Within PBEsol on HSE06 geometries, a nitrogen dopant on an oxygen site (N_O) in IGZO in No. 10 (Ga and Zn ordered in rows, charge +1, spin 1, on the O site with 2 Ga and 2 Zn at a mean 1.99 Å, about Cs symmetry, nucleus: Zn with 3 O at 1.95 to 1.97 Å and 1 N at 2.04 Å, 2.04 Å from the atom with the most spin, mean of 2 alike) (remark: this charge is never the stable one) is found to have a quadrupole coupling eQVzz/h of ⁶⁷Zn of 17.5 MHz and a net spin on the atom (in its Voronoi cell) of 0.065 electrons.